{"formula": "AgZn2GaSe4", "sg": "Pm", "case": "holes", "xc": "r²SCAN with spin–orbit coupling", "remark": "The undoped crystal's own electrons and holes change the coefficient by 10 μV/K or more up to 10¹⁹ per cm³ at 300 K, up to 10²⁰ at 600 K and up to 10²⁰ at 900 K, and the second set's often at heavier doping and lower temperature too. Those values, of which some even have their sign reversed, hang on the gap, and on giving electrons and holes the same relaxation time. r2SCAN usually makes a gap too narrow. HSE06 gives these bands a gap of 0.53 eV", "highest power factor over relaxation time (300 K) [×10¹⁰ W/(m K² s)]": 5.0, "highest power factor over relaxation time (600 K) [×10¹⁰ W/(m K² s)]": 13, "highest power factor over relaxation time (900 K) [×10¹⁰ W/(m K² s)]": 21}
{"formula": "InSbTe3", "sg": "P21/m", "case": "holes", "xc": "r²SCAN with spin–orbit coupling", "remark": "The undoped crystal's own electrons and holes change the coefficient by 10 μV/K or more up to 10²⁰ per cm³ at 300 K, up to 10²¹ at 600 K and up to 10²¹ at 900 K, and the second set's often at heavier doping and lower temperature too. Those values, of which some even have their sign reversed, hang on the overlap, and on giving electrons and holes the same relaxation time. r2SCAN can close a real gap. HSE06 gives these bands no gap", "highest power factor over relaxation time (300 K) [×10¹⁰ W/(m K² s)]": 9.2, "highest power factor over relaxation time (600 K) [×10¹⁰ W/(m K² s)]": 16, "highest power factor over relaxation time (900 K) [×10¹⁰ W/(m K² s)]": 16}
{"formula": "Sr3Ga2O6", "sg": "I4/mmm", "case": "holes", "xc": "HSE06 with spin–orbit coupling", "highest power factor over relaxation time (with a coefficient of at least 100 microvolt per K, 300 K) [×10¹⁰ W/(m K² s)]": 6.0}
{"formula": "Ba3SrGe2", "sg": "Ibam", "case": "positive charge carriers (holes)", "xc": "r²SCAN with spin–orbit coupling", "remark": "The undoped crystal's own electrons and holes change the coefficient by 10 μV/K or more up to 10¹⁹ per cm³ at 300 K, up to 10¹⁹ at 600 K and up to 10²⁰ at 900 K, and the second set's often at heavier doping and lower temperature too. Those values, of which some even have their sign reversed, hang on the gap, and on giving electrons and holes the same relaxation time. r2SCAN usually makes a gap too narrow. HSE06 gives these bands a gap of 0.24 eV", "highest power factor over relaxation time (300 K) [×10¹⁰ W/(m K² s)]": 6.2, "highest power factor over relaxation time (600 K) [×10¹⁰ W/(m K² s)]": 17, "highest power factor over relaxation time (900 K) [×10¹⁰ W/(m K² s)]": 24}
{"formula": "CaMgIn4S8", "sg": "R3m", "case": "positive charge carriers (holes)", "xc": "r²SCAN with spin–orbit coupling", "remark": "The undoped crystal's own electrons and holes change the coefficient by 10 μV/K or more up to 10¹⁸ per cm³ at 900 K, and the second set's often at heavier doping and lower temperature too. Those values hang on the gap, and on giving electrons and holes the same relaxation time. r2SCAN usually makes a gap too narrow. HSE06 gives these bands a gap of 1.52 eV", "highest power factor over relaxation time (300 K) [×10¹⁰ W/(m K² s)]": 17, "highest power factor over relaxation time (600 K) [×10¹⁰ W/(m K² s)]": 28, "highest power factor over relaxation time (900 K) [×10¹⁰ W/(m K² s)]": 34}
{"formula": "GeIr2Se5", "sg": "P2/m", "case": "conduction electrons", "xc": "r²SCAN with spin–orbit coupling", "remark": "The undoped crystal's own electrons and holes change the coefficient by 10 μV/K or more up to 10¹⁸ per cm³ at 600 K and up to 10¹⁹ at 900 K, and the second set's often at heavier doping and lower temperature too. Those values hang on the gap, and on giving electrons and holes the same relaxation time. r2SCAN usually makes a gap too narrow. HSE06 gives these bands a gap of 1.30 eV", "highest power factor over relaxation time (300 K) [×10¹⁰ W/(m K² s)]": 4.9, "highest power factor over relaxation time (600 K) [×10¹⁰ W/(m K² s)]": 10, "highest power factor over relaxation time (900 K) [×10¹⁰ W/(m K² s)]": 16}
{"formula": "BaSr2(PO4)2", "sg": "R-3m", "case": "conduction electrons", "xc": "HSE06 with spin–orbit coupling", "highest power factor over relaxation time (with a coefficient of at least 100 microvolt per K, 300 K) [×10¹⁰ W/(m K² s)]": 11}
{"formula": "La2CuSbS5", "sg": "Ima2", "case": "positive charge carriers (holes)", "xc": "r²SCAN with spin–orbit coupling", "highest power factor over relaxation time (300 K) [×10¹⁰ W/(m K² s)]": 16, "highest power factor over relaxation time (600 K) [×10¹⁰ W/(m K² s)]": 19, "highest power factor over relaxation time (900 K) [×10¹⁰ W/(m K² s)]": 18}
{"formula": "α-germanium monotelluride", "case": "positive charge carriers (holes)", "xc": "r²SCAN with spin–orbit coupling", "remark": "The undoped crystal's own electrons and holes change the coefficient by 10 μV/K or more up to 10¹⁸ per cm³ at 600 K and up to 10¹⁹ at 900 K, and the second set's often at heavier doping and lower temperature too. Those values hang on the gap, and on giving electrons and holes the same relaxation time. r2SCAN usually makes a gap too narrow. HSE06 gives these bands a gap of 0.61 eV", "highest power factor over relaxation time (with a coefficient of at least 100 microvolt per K, 300 K) [×10¹⁰ W/(m K² s)]": 20}
{"formula": "NiSi64", "sg": "P-43m", "case": "electrons", "xc": "r²SCAN with spin–orbit coupling", "remark": "The undoped crystal's own electrons and holes change the coefficient by 10 μV/K or more up to 10¹⁸ per cm³ at 600 K and up to 10¹⁹ at 900 K, and the second set's often at heavier doping and lower temperature too. Those values hang on the gap, and on giving electrons and holes the same relaxation time. HSE06 gives these bands a gap of 0.98 eV", "highest power factor over relaxation time (300 K) [×10¹⁰ W/(m K² s)]": 6.9, "highest power factor over relaxation time (600 K) [×10¹⁰ W/(m K² s)]": 19, "highest power factor over relaxation time (900 K) [×10¹⁰ W/(m K² s)]": 38}
{"formula": "stannite Cu2HgSnSe4", "case": "positive charge carriers (holes)", "xc": "r²SCAN with spin–orbit coupling", "remark": "The undoped crystal's own electrons and holes change the coefficient by 10 μV/K or more up to 10¹⁹ per cm³ at 300 K, up to 10²⁰ at 600 K and up to 10²⁰ at 900 K, and the second set's often at heavier doping and lower temperature too. Those values, of which some even have their sign reversed, hang on the gap, and on giving electrons and holes the same relaxation time. r2SCAN can close a real gap", "highest power factor over relaxation time (300 K) [×10¹⁰ W/(m K² s)]": 12, "highest power factor over relaxation time (600 K) [×10¹⁰ W/(m K² s)]": 36, "highest power factor over relaxation time (900 K) [×10¹⁰ W/(m K² s)]": 58}
{"formula": "BaSr3Bi2O", "sg": "I4mm", "case": "conduction electrons", "xc": "r²SCAN with spin–orbit coupling", "remark": "The undoped crystal's own electrons and holes change the coefficient by 10 μV/K or more up to 10¹⁸ per cm³ at 900 K, and the second set's often at heavier doping and lower temperature too. Those values hang on the gap, and on giving electrons and holes the same relaxation time. r2SCAN usually makes a gap too narrow. HSE06 gives these bands a gap of 0.68 eV", "highest power factor over relaxation time (300 K) [×10¹⁰ W/(m K² s)]": 2.5, "highest power factor over relaxation time (600 K) [×10¹⁰ W/(m K² s)]": 6.6, "highest power factor over relaxation time (900 K) [×10¹⁰ W/(m K² s)]": 12}
{"formula": "NbSe2Br2", "sg": "C2/m", "case": "conduction electrons", "xc": "r²SCAN with spin–orbit coupling", "remark": "The undoped crystal's own electrons and holes change the coefficient by 10 μV/K or more up to 10¹⁸ per cm³ at 900 K, and the second set's often at heavier doping and lower temperature too. Those values hang on the gap, and on giving electrons and holes the same relaxation time. r2SCAN usually makes a gap too narrow. HSE06 gives these bands a gap of 1.73 eV", "highest power factor over relaxation time (300 K) [×10¹⁰ W/(m K² s)]": 37, "highest power factor over relaxation time (600 K) [×10¹⁰ W/(m K² s)]": 57, "highest power factor over relaxation time (900 K) [×10¹⁰ W/(m K² s)]": 65}
{"formula": "TaS3 (tantalum trisulphide)", "sg": "P21/m", "case": "conduction electrons", "xc": "HSE06 with spin–orbit coupling", "highest power factor over relaxation time (300 K) [×10¹⁰ W/(m K² s)]": 3.9, "highest power factor over relaxation time (600 K) [×10¹⁰ W/(m K² s)]": 10, "highest power factor over relaxation time (900 K) [×10¹⁰ W/(m K² s)]": 15}
{"formula": "Hg2CdSeS2", "sg": "Cmc21", "case": "positive charge carriers (holes)", "xc": "r²SCAN with spin–orbit coupling", "remark": "The undoped crystal's own electrons and holes change the coefficient by 10 μV/K or more up to 10¹⁹ per cm³ at 600 K and up to 10²⁰ at 900 K, and the second set's often at heavier doping and lower temperature too. Those values, of which some even have their sign reversed, hang on the gap, and on giving electrons and holes the same relaxation time. r2SCAN usually makes a gap too narrow. HSE06 gives these bands a gap of 0.79 eV", "highest power factor over relaxation time (300 K) [×10¹⁰ W/(m K² s)]": 9.0, "highest power factor over relaxation time (600 K) [×10¹⁰ W/(m K² s)]": 28, "highest power factor over relaxation time (900 K) [×10¹⁰ W/(m K² s)]": 48}
{"formula": "SeS2", "sg": "C2", "case": "holes", "xc": "HSE06 with spin–orbit coupling", "highest power factor over relaxation time (300 K) [×10¹⁰ W/(m K² s)]": 11, "highest power factor over relaxation time (600 K) [×10¹⁰ W/(m K² s)]": 30, "highest power factor over relaxation time (900 K) [×10¹⁰ W/(m K² s)]": 50}